Simulation summary

Calculations on W_Si at the Si core of the basal-plane 30° Shockley partial dislocation in carborundum (SiC) [P63mc, No. 186] (4H polytype, Burgers vector 1/3⟨1-100⟩, line along ⟨11-20⟩, glide plane (0001), core structure: glide set, with its core atoms paired along the line, one defect per 12.3 Å of line) with HSE06 on r2SCAN geometries (remark: not checked against measurements) yield a transition level above the bulk valence band (0/-1, in the bulk) of 3.13 eV. Calculations on the gas-phase dissociative ionization e⁻ + PMe2(NEtMe) → PMe2 + NEtMe⁺ (rearranged) + 2 e⁻ with ωB97M-V//ωB97X-D3(BJ) (remark: not checked against measurements) yield a thermochemical threshold energy at 0 K of 8.16 eV. With rev-vdW-DF2//r2SCAN+rVV10, we obtain for the (0001) face of hexagonal La2O3, initially bare, after each of 0.8 O per nm² is replaced by 2 F (1.20 nm² cell) a shift of the vacuum level from the unmodified surface (against the potential deep in the slab) of 0.03 eV. With r²SCAN, we obtain for Pd on In's site in zinc-blende InP [F-43m] (net spin 3 μB at charge 0 and 2 μB at charge -1) (remark: the spin is unsure; such values missed their lab check) a relaxation energy (charge 0, from the geometry of charge -1) of 0.14 eV, a Huang Rhys factor (charge 0, from the geometry of charge -1) of 10, an effective phonon energy (charge 0, along the 0/-1 configuration coordinate) of 12 meV, a relaxation energy (charge -1, from the geometry of charge 0) of 0.15 eV, a Huang Rhys factor (charge -1, from the geometry of charge 0) of 10 and an effective phonon energy (charge -1, along the 0/-1 configuration coordinate) of 12 meV. With r2SCAN+rVV10, we obtain for the band of the antisymmetric C-H stretch of CH3 bonded to N (the higher in wavenumber of 2 such; 2 modes per cell) at the reacting site before the step O-H* + O-SiMe2(NMe2)* → (O)2SiMe2* + HNMe2 (earlier: SiMe2(NMe2)2 binds at O-H and loses NMe2 as HNMe2) on a-InGaZnO4 terminated by OH at an areal density of 6.9 nm⁻² (1.2 nm² cell) (remark: such values missed their lab check in r2SCAN+rVV10; one small patch, and a learned potential made the glass) a harmonic wavenumber (intensity-weighted mean) of 3095 cm-1, an anharmonic wavenumber (Morse estimate) of 2962 cm-1 and a harmonic wavenumber with D in place of H of 2292 cm-1. Calculations on Sn at the coincidence interface of Rh(111) with Si-terminated 3C-SiC(111) (one solute atom per 0.75 nm², matched at 4:3 surface cells, rotated by 30°, SiC strained by 0.7% and 0.7%) with GGA-PBEsol (remark: not checked against measurements; an idealized interface, with no sites tried inside the SiC) yield a segregation energy from a substitutional site in bulk Rh (negative if bound) (most stable site) of -0.12 eV. Calculations on Cl migration by the interstitial mechanism in VN [P-6m2] (at rest Cl takes a site of N and pushes that atom out, in the fastest direction, along [001], under 1 bar of Cl2, as if the solution stayed dilute and no compound formed) with RPBE + harmonic transition-state theory on rescaled r2SCAN geometries and vibrations (remark: not checked against measurements; the lowest interstitial has a host atom off its site, which may take a high barrier to reach; in the undisturbed crystal it would dissolve less, bind to vacancies much more strongly and perhaps move faster; the small cell strains the interstitial, raising its energy; the small cell strains the saddle, raising its energy; one saddle of the network is mostly a move of host atoms, with an assumed prefactor; a lower path may have been missed) yield a log10 of the permeability in atoms/(m s) (100 °C) of -159.6, a log10 of the permeability in atoms/(m s) (400 °C) of -80.9 and a log10 of the permeability in atoms/(m s) (800 °C) of -44.2. With HISS, we obtain for substitutional iridium in cubic diamond (carbon) (net spin 1 μB at charge 0 and 0 μB at charge -1) (remark: such values missed their lab check) a vertical emission energy if radiative (electron capture at charge 0) of 1.00 eV, a vertical photoionization energy (electron release from charge -1) of 1.52 eV, a vertical emission energy if radiative (hole capture at charge -1) of 4.50 eV and a vertical photoionization energy (hole release from charge 0) of 5.02 eV. Calculations on a Ga atom (bonded to 4 O; to 5 O without the defect; 3.24 Å from the defect) at two interstitial H from a split H2 (charge 0; as one H on metal and a hydroxyl; the metals nearest to either H are In at 1.7 Å, Ga at 2.5 Å, In at 2.7 Å, In at 2.8 Å and In at 3.0 Å) in amorphous In-Ga-O with In:Ga = 2:1 with LAK on r2SCAN geometries (remark: such values missed their lab check; a learned potential made the glass) yield a quadrupole coupling C_Q of ⁷¹Ga of 12.7 MHz. With ωB97M-V/SMD//B3LYP-D4, we obtain for the aqueous oxidation of the Si-P bond of SiH2(OH)-PH2 (a cluster model of phosphorus-doped silicon) by H2O2 with HF (3 further explicit waters, etchant at 1 mol/L, its parts already together, multistep oxidation) (remark: this method missed its lab check) a Gibbs energy barrier at 25 °C (largest rise from the reactants or any minimum reached first) of 95.9 kJ/mol and a log10 of the Eyring rate per bond in s⁻¹ (25 °C, 1 mol/L of preassociated etchant) of -4.0. With r2SCAN molecular dynamics, we obtain for one impact of a neutral 50 eV Ar atom on Cl/Si0.5Ge0.5(100)-(2×1) at a coverage of 1 Cl per dimer atom (incident at 75° from the normal, on a line that passes 1.85 Å from Cl 1.9 Å above the top and 1.08 Å from Cl 2.0 Å above the top, slab at 0 K, depths below the host's highest atom, negative above it) (remark: one trajectory, not a mean) a distance from the projectile to its nearest atom (at 0.8 fs) of 3.72 Å, a distance from the projectile to its nearest atom (at 5 fs) of 3.42 Å, a distance from the projectile to its nearest atom (at 9.2 fs) of 3.23 Å, a distance from the projectile to its nearest atom (at 13.4 fs) of 3.16 Å, a distance from the projectile to its nearest atom (at 17.6 fs) of 3.23 Å and a distance from the projectile to its nearest atom (at 21.7 fs) of 3.43 Å. Calculations on an O atom (bonded to 1 In and 3 Zn; 3.11 Å from the defect) at an O vacancy (charge +2; the missing O was bonded to 1 In and 2 Zn; nearest metals Zn at 1.9 Å, Zn at 2.2 Å, Zn at 2.6 Å, In at 3.0 Å and In at 3.4 Å) in amorphous In-Ga-Zn oxide (In:Ga:Zn = 1:1:4) with HSE06 on r2SCAN geometries (remark: such values missed their lab check; a learned potential made the glass) yield a quadrupole coupling C_Q of ¹⁷O of -1.79 MHz. With r2SCAN on HSE06 geometries, we obtain for a lithium substitutional on aluminum complexed with a magnesium substitutional on aluminum in wurtzite aluminium nitride [P63mc, No. 186] (charge 0, spin 3/2, about Cs symmetry, nucleus: Mg with 4 N at 2.00 to 2.08 Å, part of the defect, 2.08 Å from the atom with the most spin) (remark: the isotropic part lacks core polarization) an isotropic ²⁵Mg hyperfine coupling a of 1.16 MHz and an axial ²⁵Mg hyperfine coupling b (A∥ = a + 2b) of -0.45 MHz. With GGA-PBEsol, we obtain for the band of the antisymmetric C-H stretch of CH2 bonded to C and Mo (one mode per cell) at the reacting site after the step O-MoCl4* + BEt3 → O-MoEtCl3* + BEt2Cl (earlier: MoCl5 binds at O-H and loses Cl as HCl) on alpha-cristobalite SiO2 (101) surface carrying 4.9 × 10¹⁴ single silanols/cm² (1.6 nm² cell) (remark: not checked against measurements; the product may have lower forms) an infrared intensity (per cell, field normal to the surface) of 0.0 km/mol. With RPBE, we obtain for a 4-atom Mg cluster on bare ZrN(100) (unreacted with the surface) (remark: the same calculation in r2SCAN+rVV10 missed its lab check; the program warned about an electronic state) an energy of the heaped or upright form less the flat-lying form of 1.03 eV. Calculations on a recoiling F atom in AlF3 (α-AlF3 structure, bonded to 2 Al, 176-atom cell at 0 K, kicked along [0.7 0.3 -1 0.95], 28° from pointing at a bonded neighbour, on a line that passes 0.8 Å from the F atom 5.0 Å ahead, one trajectory after a recoil of 42.8 eV) with r2SCAN molecular dynamics yield a time of the highest potential energy of 67.2 fs, a distance of the struck atom from its site (at the highest potential energy) of 3.55 Å, a closest Al-Al approach in the cell of 2.81 Å, a closest Al-F approach in the cell of 1.15 Å and a closest F-F approach in the cell of 1.32 Å.